Simulation summary

According to r²SCAN, SnZnCu2SeSTe2 (#8) has an excess enthalpy over a mechanical mixture of Fmm2 Cu2ZnSnSe2Te2 and Fmm2 Cu2ZnSnS2Te2 of -1.625 meV/atom.